HSE06 on r2SCAN geometries gives an O atom (bonded to 2 In and 1 Zn at 1.86 to 2.09 Å) in amorphous InGaZnO4 of low density (5.24 g/cm³) (defect-free, quenched sample 4) (remark: such values missed their lab check; a learned potential made the glass) an electric quadrupole coupling constant C_Q of the O-17 nucleus of -5.29 MHz.